Task: estimate the HSE result for PdBiSb (P4/nmm).
Answer: computed E_g^SOC 0.00 eV

Task: estimate the r²SCAN result for ZrTi2NiIr2Al3 (Amm2).
Answer: computed E_g^SOC 0.00 eV

Task: estimate the HSE result for NiTeS (P3m1).
Answer: computed E_g^SOC 0.00 eV

Task: estimate the r²SCAN result for PtCo8 (I4/mmm).
Answer: computed E_g^SOC 0.00 eV

Task: estimate the r²SCAN+U result for mullite-type Mn2YbO5.
Answer: computed E_g^SOC 0.06 eV

Q: What does r²SCAN give for NiHf2N (Cmcm)?
A: The computed E_g^SOC is 0.00 eV.

Task: estimate the r²SCAN result for Fe2RhPt4Cu (P4mm).
Answer: computed E_g^SOC 0.00 eV

Task: estimate the r²SCAN result for Sc2HfCo2 (Cmmm).
Answer: computed E_g^SOC 0.00 eV

Task: estimate the r²SCAN+rVV10 result for V3IrTe8 (C2/m).
Answer: computed E_g^SOC 0.00 eV

Q: What does r²SCAN give for Y2Rh5B2Sb (P4/mbm)?
A: The computed E_g^SOC is 0.00 eV.

Q: What does r²SCAN+U give for SnFeSr2O6 (P4/mmm)?
A: The computed E_g^SOC is 0.00 eV.

Task: estimate the r²SCAN result for Zn3Ir (Pmmn).
Answer: computed E_g^SOC 0.00 eV

Q: What does r²SCAN give for Eu2BiS4 (Pnma)?
A: The computed E_g^SOC is 0.00 eV.

Task: estimate the r²SCAN result for Sn2PdHf6 (P-62m).
Answer: computed E_g^SOC 0.00 eV

Task: estimate the r²SCAN result for CaTaGe3 (P63/mmc).
Answer: computed E_g^SOC 0.00 eV

Task: estimate the r²SCAN result for NiZr6Te2 (P-62m).
Answer: computed E_g^SOC 0.00 eV

Q: What does HSE give for Sn3HgSbAs (P21/m)?
A: The computed E_g^SOC is 0.00 eV.

Q: What does r²SCAN give for Al4AuCu3La2 (P-4m2)?
A: The computed E_g^SOC is 0.00 eV.

Task: estimate the r²SCAN result for IrCuCaO5 (P1).
Answer: computed E_g^SOC 0.00 eV

Task: estimate the r²SCAN result for Hf6C (P-31m).
Answer: computed E_g^SOC 0.00 eV

Task: estimate the r²SCAN result for PdMnTi2Sb2 (R3m).
Answer: computed E_g^SOC 0.00 eV

Q: What does HSE give for Bi2Pd2Sr (C2/m)?
A: The computed E_g^SOC is 0.00 eV.
Measurements on Bi2Pd2Sr (CaBe2Ge2 type, P4/nmm) find a band gap of 0 eV (a metal, no gap).

Task: estimate the HSE result for BiLa4Sb2As (P2/m).
Answer: computed E_g^SOC 0.00 eV

Task: estimate the r²SCAN result for Pt6Rh5Cr (Immm).
Answer: computed E_g^SOC 0.00 eV

Task: estimate the r²SCAN result for Sn6Au3Sr2 (P-62m).
Answer: computed E_g^SOC 0.00 eV

Q: What does r²SCAN give for GaAu2Mg2 (P4/mbm)?
A: The computed E_g^SOC is 0.00 eV.

Q: What does r²SCAN give for Cu2CaSb2 (P4/nmm)?
A: The computed E_g^SOC is 0.00 eV.

Q: What does r²SCAN give for VW2 (I4/mmm)?
A: The computed E_g^SOC is 0.00 eV.

Q: What does r²SCAN give for V4C2SbAs (P-6m2)?
A: The computed E_g^SOC is 0.00 eV.

Q: What does r²SCAN give for Pb3CdCa5 (P63/mcm)?
A: The computed E_g^SOC is 0.00 eV.

Q: What does HSE give for BiInPd2 (Pbcm)?
A: The computed E_g^SOC is 0.00 eV.

Q: What does r²SCAN give for Pt9Sn2Ge (P4/mmm)?
A: The computed E_g^SOC is 0.00 eV.